Computed values

Crystal; Space group; System; Functional; Remark; Result; experiment
ordered AlAs0.4P0.6; R3m; -1.5% equibiaxial strain in (0001); r²SCAN; without LO-TO splitting; highest zone-center phonon 471 cm⁻¹; -
ordered Mg0.25Cd0.75ZnZr; I4mm; -; r²SCAN; -; formation energy -0.13 eV per atom; -
Hg4SnSe4Te; I-4m2; -; HISS; doubtful; theoretical smallest direct gap 0.688 eV; -
ordered Sn0.4Ge0.6S0.4Te0.6; Cm; +1% axial strain in the [100] direction; r²SCAN; -; volume 27.5 Å³ per atom; -
LiCa2BiO; P4/mmm; -; MACE-MPA-0 (machine-learned potential); -; "elastic constant C44 47.81 GPa; Poisson's ratio (Hill average) 0.188; longitudinal speed of sound in a polycrystal 4.550 km/s; transverse speed of sound in a polycrystal 2.822 km/s; elastic Debye temperature 337.2 K"; -
Ta2O5 (ditantalum pentoxide); Cmmm; [001]–[100] shear strain: +4.5%; r2SCAN+D3(BJ); -; "lowest optical phonon at the zone centre (negative if imaginary) -32.06 cm⁻¹; mean electronic relative permittivity 4.890; long-wavelength refractive index (mean over directions) 2.211"; unstrained Ta2O5 (phase not stated): electronic permittivity = 4.84 (from refractive index squared), refractive index = 2.28 (at 400 nm)
BSe; Fmm2; -; vdW-DF3-opt1; -; volume 16.3 Å³ per atom; -
GaV; Cmcm; +1.5% equibiaxial strain in (001); CHGNet 0.3.0 (machine-learned potential); -; volume 14.4 Å³ per atom; -